r²SCAN+rVV10 predicts that Si(110) with a full top-site H termination (one H per top Si atom) after adsorbing 4.8 H per nm² (surface area of 1.25 nm² per cell) (remark: a rebuilt layer, which a real surface needn't reach) has a n_bb,broken per simulation cell of 4.